Simulation summary

Y3HfIr4 in P4/mmm was studied in r²SCAN (remark: metallic, and in good metals electrons carry most of the heat), where its K/μ equals 3.16, its longitudinal wave speed c$_L$ equals 4.10 km/s, its transverse elastic wave velocity v$_t$ equals 1.94 km/s, its average sound speed v$_{avg}$ equals 2.18 km/s, its θ$_D$ equals 242 K and its κ$_L$,min equals 0.62 W/m·K.

cubic As$_6$Ru$_7$Sc$_4$ in Im$\bar{3}$m, no. 229 was studied in r²SCAN (remark: metallic, and in good metals electrons carry most of the heat), where its K/μ equals 1.77, its longitudinal wave speed c$_L$ equals 6.21 km/s, its transverse elastic wave velocity v$_t$ equals 3.52 km/s, its average sound speed v$_{avg}$ equals 3.92 km/s, its θ$_D$ equals 466 K and its κ$_L$,min equals 1.2 W/m·K.

Mg2OS in Pmmn was studied in r²SCAN, where its K/μ equals 1.57, its longitudinal wave speed c$_L$ equals 8.00 km/s, its transverse elastic wave velocity v$_t$ equals 4.70 km/s, its average sound speed v$_{avg}$ equals 5.21 km/s, its θ$_D$ equals 646 K and its κ$_L$,min equals 1.7 W/m·K.

Within r²SCAN, orthorhombic Al$_3$Nb$_2$Zn$_3$ in Pmmm, no. 47 (remark: metallic, and in good metals electrons carry most of the heat) is found to have a K/μ of 1.48, a longitudinal wave speed c$_L$ of 6.39 km/s, a transverse elastic wave velocity v$_t$ of 3.81 km/s, an average sound speed v$_{avg}$ of 4.22 km/s, a θ$_D$ of 507 K and a κ$_L$,min of 1.3 W/m·K.

tetragonal Co$_4$Ga$_3$V in I4/mmm, no. 139 was studied in r²SCAN (remark: metallic, and in good metals electrons carry most of the heat), where its K/μ equals 2.07, its longitudinal wave speed c$_L$ equals 5.92 km/s, its transverse elastic wave velocity v$_t$ equals 3.21 km/s, its average sound speed v$_{avg}$ equals 3.59 km/s, its θ$_D$ equals 470 K and its κ$_L$,min equals 1.3 W/m·K.

ScPt2Zn in P4/mmm was studied in r²SCAN (remark: metallic, and in good metals electrons carry most of the heat), where its K/μ equals 3.03, its longitudinal wave speed c$_L$ equals 4.31 km/s, its transverse elastic wave velocity v$_t$ equals 2.06 km/s, its average sound speed v$_{avg}$ equals 2.32 km/s, its θ$_D$ equals 275 K and its κ$_L$,min equals 0.74 W/m·K.

triclinic RuSe$_4$W$_2$ in P$\bar{1}$, no. 2 was studied in r²SCAN, where its K/μ equals 1.52, its longitudinal wave speed c$_L$ equals 3.32 km/s, its transverse elastic wave velocity v$_t$ equals 1.97 km/s, its average sound speed v$_{avg}$ equals 2.18 km/s, its θ$_D$ equals 232 K and its κ$_L$,min equals 0.52 W/m·K.

hexagonal LaPt$_4$Sn$_2$Y in P$\bar{6}$m2, no. 187 was studied in r²SCAN (remark: metallic, and in good metals electrons carry most of the heat), where its K/μ equals 2.75, its longitudinal wave speed c$_L$ equals 3.89 km/s, its transverse elastic wave velocity v$_t$ equals 1.92 km/s, its average sound speed v$_{avg}$ equals 2.16 km/s, its θ$_D$ equals 232 K and its κ$_L$,min equals 0.56 W/m·K.